Yb$_2$SO [P4/mmm, #123], biaxially strained by +2% in the (001) plane by PBE -> volume 19 Å³ per atom
In$_3$ScAl$_2$N$_6$ [P31m, #157], ε_[11$\bar{2}$0] = -1.6%, uniaxial by PBE -> volume 14 Å³ per atom
TiFeCoPt [P4mm], +2% uniaxial strain along [110] by PET-OMat-S (machine-learned potential) -> volume 14 Å³ per atom
Zr$_4$Mo$_2$BN [P$\bar{3}$m1, #164] by PBE -> volume 16 Å³ per atom